First-principles data

Formula & Space group & Case & Method & Remark & Energy of substitution [eV] \\
\hline
WMo3Se4Te4 & Pmm2 & Fe substituting for Mo (site 3 of 3), 1 in 6 & DFT-r2SCAN & doubtful: it includes the strain energy of another functional's geometry & 2.21 \\
orthorhombic PdAl2 & No. 62 & substitutional germanium on the aluminum site (Ge_Al) (10-fold site), 1-in-16 replacement & DFT-r2SCAN & - & 1.07 \\
LaRuGe3 & I4mm & As substituting for Ge (5-fold site), 1 in 15 & PET-MAD-S 1.6 (machine-learned potential) & - & -0.54 \\
tetragonal MgCdSe2 & No. 115 & substitutional bismuth on the selenium site (Bi_Se), 1-in-16 replacement & DFT-HSE06 & - & 3.38 \\
hexagonal Mg2Sc3Pd3 & No. 193 & substitutional lutetium on the scandium site (Lu_Sc), 1-in-12 replacement & r2SCAN+SOC & doubtful: it includes the strain energy of another functional's geometry & -0.08 \\
monoclinic In4GaAl3N8 & No. 6 & substitutional scandium on the indium site (Sc_In) (site 2 of 4), 1-in-8 replacement & DFT (LDA) & doubtful: it includes the strain energy of another functional's geometry & -3.59 \\
Sn3Ge5 & Cm & Sb substituting for Sn (site 3 of 3), 1 in 12 & DFT (LDA) & doubtful & 0.46 \\
trigonal Hf2TaS5Te & No. 156 & substitutional selenium on the sulfur site (Se_S) (site 4 of 5), 1-in-20 replacement & DFT-r2SCAN & doubtful: it includes the strain energy of another functional's geometry & 0.46 \\
tetragonal perovskite strontium hafnium oxide & - & substitutional bromine on the oxygen site (Br_O) (6-fold site), 1-in-18 replacement & TM & doubtful: it includes the strain energy of another functional's geometry & 6.92 \\
hexagonal Nb3MnS6 & No. 182 & substitutional copper on the manganese site (Cu_Mn), 1-in-4 replacement & DFT-r2SCAN & - & 1.84 \\
rhombohedral Ga4PSb3 & No. 160 & substitutional magnesium on the gallium site (Mg_Ga) (site 1 of 4), 1-in-16 replacement & PET-OMAD-S (machine-learned potential) & - & 0.51 \\
cubic TaCoSi & No. 216 & substitutional vanadium on the tantalum site, 1-in-8 replacement & DFT-PBEsol & - & 0.41 \\
tetragonal Co2Al3 & No. 139 & substitutional manganese on the cobalt site (Mn_Co), 1-in-10 replacement & DFT-HSE06 & - & 1.23 \\
monoclinic MgZn3SSe3 & No. 8 & substitutional antimony on the magnesium site (Sb_Mg), 1-in-4 replacement & DFT-HSE06 & doubtful: it includes the strain energy of another functional's geometry & 4.57 \\
cubic Ti2Ni & No. 227 & substitutional silver on the titanium site (Ag_Ti) (6-fold site), 1-in-16 replacement & DFT-PBEsol & - & 1.14 \\
rhombohedral Ru2FeAl & No. 166 & substitutional copper on the iron site (Cu_Fe), 1-in-8 replacement & DFT-r2SCAN & doubtful: it includes the strain energy of another functional's geometry & 1.15 \\